{"compound": "TiN", "space_group": "Fm-3m", "system": "interstitial Cl, Cl takes a site of N and pushes that atom out, under 1 bar each of HCl and H2, if no compound forms", "method": "DFT-r2SCAN", "remark": "not checked against measurements; the small cell strains the interstitial, raising its energy", "base-10 logarithm of the solid solubility of chlorine at 100 °C in atoms per matrix atom": -132.0, "base-10 logarithm of the solid solubility of chlorine at 400 °C in atoms per matrix atom": -75.2, "base-10 logarithm of the solid solubility of chlorine at 800 °C in atoms per matrix atom": -48.7}